{"compound": "gaseous HfCl(OH)", "system": "name: chloro(hydroxo)hafnium", "method": "ωB97M-V//ωB97X-D3(BJ)", "remark": "the spin-orbit correction may lower a closed shell slightly too much", "GS spin multiplicity": 1}
{"compound": "Ru/Ru(0001), single adatom at a B-type step", "method": "transition-state theory on RPBE with PBEsol's prefactor", "remark": "the same calculation in r2SCAN+rVV10 missed its lab check on barriers; functionals disagree on its spin", "hop-over (roll-over) step-descent rate per path at 25 °C [s⁻¹]": 7100, "hop-over (roll-over) step-descent rate per path at 100 °C [s⁻¹]": 380000, "hop-over (roll-over) step-descent rate per path at 250 °C [s⁻¹]": 3.5e+07, "hop-over (roll-over) step-descent rate per path at 400 °C [s⁻¹]": 4.2e+08}
{"compound": "rutile TiO₂:Ga (3 Ga_Ti + 1 Ga_i per 16 f.u.)", "system": "energetically most favorable arrangement found, stress-free (P1), referred to the ideal rutile cell with a ≤ b", "method": "LDA", "remark": "not checked against measurements; the rutile cell can't hold a distortion that may lower it", "lattice parameter along the a axis [angstrom]": 4.560, "lattice constant b [angstrom]": 4.656, "cell length c [angstrom]": 2.915, "V/f.u. [Å^3]": 30.95, "maximum deviation of the cell angles from 90° [degrees]": 0.7}
{"compound": "an isolated pair of neutral Sr and Ru atoms", "system": "lowest electronic state found, relative to the separate atoms", "method": "scalar-relativistic CCSD(T)", "remark": "not checked against measurements; less sure, as one determinant describes the pair poorly", "interaction energy at a separation of 2.2 Å [eV]": -0.713}
{"compound": "In-Ga-Zn oxide (amorphous, 1:3:2 metal atomic ratio)", "system": "O atom (neighbours Ga at 1.84 Å (which has 4 O), Zn at 1.88 Å (4 O), Ga at 1.91 Å (5 O); 3.22 Å from the defect) at interstitial H (charge -1; as H on metal; nearest metals Zn at 1.9 Å, In at 1.9 Å, Ga at 2.6 Å, In at 2.8 Å and Zn at 2.8 Å)", "method": "r2SCAN", "remark": "not checked against measurements; a learned potential made the glass; usually not the lowest form at this charge; includes a lasting rearrangement of the glass; without the cell's charged background, about 0.2 eV higher per unit of positive charge; with the core hole its sign may differ", "initial-state oxygen 1s core-electron binding energy minus its mean value in the film without defects [eV]": 0.03, "defect-induced initial-state shift in the O 1s binding energy of the same atom [eV]": -0.33}
{"compound": "iron monoaluminide (FeAl)", "space_group": "Pm3̄m", "system": "glide by [001] on the (100) slip plane", "method": "RPBE on r2SCAN geometries", "remark": "not checked against measurements", "unstable stacking fault energy γ_usf with relaxation only normal to the slip plane [mJ/m²]": 2092}
{"compound": "bond scission in CH₃CHCH* yielding CH₂CHCH* + H* on hexagonal MoSi₂(101̄1) terminated by Si atoms", "method": "rev-vdW-DF2", "remark": "not checked against measurements", "surface reaction energy ΔE, each adsorbate in its own cell [eV]": 0.02}
{"compound": "the reaction SiIN(C(CH3)(NCH3))(CH3)* → SiN(C(CH3)(NCH3))(CH3)* + I* on Co/Si-terminated CoSi(100)", "method": "rev-vdW-DF2", "remark": "not checked against measurements; an adsorbate has partly split; close to its periodic image, so may depend on the cell's size", "surface reaction energy ΔE, each adsorbate in its own cell [eV]": 0.14}
{"compound": "H-passivated Si(001)-(2×1) with −3.0% biaxial in-plane strain", "system": "reaction Si2H6(g) + H* → SiH3* + SiH4(g) (exchange with a surface group; the molecule's Si atom gives one of its own H atoms to the leaving group, and takes the surface's) at a surface Si atom, surface supercell of 2.22 nm²", "method": "r2SCAN+rVV10", "d(Si–Si) at the TS (bond formed) [angstrom]": 3.07, "TS bond distance Si-H, shorter of the two bonds formed in the reaction [angstrom]": 1.56, "distance between Si and H at the transition state, the longer of two bonds the reaction forms [angstrom]": 2.24, "TS bond length of the Si–Si bond that is cleaved [angstrom]": 2.60, "transition-state interatomic distance of the Si–H bond broken in the reaction, smaller of two values [angstrom]": 1.51, "TS bond length of the longer of the two Si–H bonds that are cleaved [angstrom]": 1.82}
{"compound": "Ir single atom on defective free-standing 1H-WSe₂ monolayer with one missing W atom", "system": "landing site for approach from below", "method": "r2SCAN+rVV10", "electrons lost by Ir according to Bader charge analysis [e]": 0.07, "Hirshfeld-partitioned spin magnetization on Ir [μB]": 0.12, "M_tot [μB]": 3, "shortest Ir–Se interatomic distance [angstrom]": 2.29}
{"compound": "amorphous In-Ga-Zn oxide (In:Ga:Zn = 4:2:3)", "system": "In atom (neighbours O at 2.19, 2.19, 2.20, 2.23 and 2.24 Å; H at 1.83 Å; nearest metal Ga at 2.95 Å; 1.83 Å from the defect) at an O vacancy holding one H (charge -1; as H on metal; the missing O was bonded to 3 In; nearest metals In at 1.4 Å, In at 2.1 Å, In at 2.3 Å, Zn at 2.9 Å and Zn at 3.3 Å)", "method": "LAK ΔSCF on r2SCAN geometries", "remark": "not checked against measurements; a learned potential made the glass; it may ionize in a larger cell; metals trap two of the electrons, and in HSE06 such forms are almost never as stable as charge +1; without the cell's charged background, about 0.2 eV higher per unit of positive charge", "In 3d core-level binding energy shift relative to the In average in the defect-free film [eV]": -0.29}
{"compound": "an O vacancy near the interface of SiO2 on Si0.75Ge0.25(001) strained to Si", "system": "0.9 Å into the Si0.75Ge0.25 from interface 1, total charge 0, reaction: Si-Si + HF → Si-F + H-Si", "method": "HISS", "remark": "one path at one site in one model; the reactants have a lower arrangement; not checked against measurements", "forward activation energy [eV]": 0.88, "energy change of the reaction (products minus reactants) [eV]": -1.79}